DFT results

CaCoPN (P4/nmm) | r2SCAN | ω$_{p}$: 2.89 eV | v$_{F}$,rms: 4.26 ×10⁵ m/s | product of resistivity and mean free path: 25.7 ×10⁻¹⁶ Ω m² | smallest principal plasma frequency: 2.46 eV | largest principal value of ω$_{p}$: 3.08 eV | ρ × λ (best axis): 22.2 ×10⁻¹⁶ Ω m²
Rb3KAg2H6 (P-3m1) | r2SCAN with spin–orbit coupling | spin-splitting energy ΔE (VB): 0.00 meV | spin-splitting coefficient α$_{VB}$: 0.00 eV Å | spin splitting of the conduction band: 0.00 meV | SOC-induced spin-splitting parameter α (conduction band): 0.00 eV Å
orthorhombic GaAu (Pnma) | r2SCAN | modulus of rigidity: 28.1 GPa | Young's modulus: 77.1 GPa | Poisson ratio: 0.37 | calculated density: 12.5 g/cc | bulk modulus (K): 98.8 GPa | universal anisotropy: 2.7
trigonal Zn$_{2}$MgP$_{2}$ (P$\bar{3}$m1) | r2SCAN | modulus of rigidity: 43.6 GPa | Young's modulus: 111 GPa | Poisson ratio: 0.27 | calculated density: 4.17 g/cc | bulk modulus (K): 79.5 GPa | universal anisotropy: 0.71
monoclinic C$_{5}$H$_{6}$ClNO$_{4}$S$_{2}$ (P2$_{1}$/c) | r2SCAN+rVV10 | magnitude of C$_{Q}$(Cl): 62.8 MHz | highest NQR transition frequency for Cl: 31.5 MHz
C6H4BrNO3 (P21/c) | r2SCAN+rVV10 | electron effective mass: 3.10 m0
trigonal NpGaPbCl$_{6}$ (P$\bar{3}$1c) | r2SCAN+U | average volume of lead atoms by Bader partitioning: 24.7 Å³ | average volume of gallium atoms by Bader partitioning: 25.8 Å³ | average volume of neptunium atoms by Bader partitioning: 21.3 Å³ | average volume of chlorine atoms by Bader partitioning: 35.6 Å³
Hg3HfO2F6 (R-3m) | r2SCAN+rVV10 shifted to the HSE06 gap | refractive index at 589 nm (E ⊥ c): 1.95 | refractive index for 589 nm light polarised parallel to the c-axis: 1.72
Ba6Ca3Mg (P21/m) | r2SCAN | shortest Ba–Mg distance: 3.80 Å | shortest Ba–Ca distance: 3.98 Å | first-neighbor distance r(Ca–Ca): 4.14 Å
triclinic Pu$_{2}$CuAgO$_{8}$ (P$\bar{1}$) | HSE06 | computed smallest direct band-gap energy E$_{g}$,dir: 1.83 eV
monoclinic Zn$_{5}$Ba$_{3}$ (C2/m) | r2SCAN | DOS at E$_{F}$: 0.57 per eV per atom
Y4Bi2AsTe (P2/m) | r2SCAN+rVV10 | avg. Bader charge (Y): 1.72 e | avg. Bader charge (Bi): -1.72 e | avg. Bader charge (As): -1.95 e | avg. Bader charge (Te): -1.50 e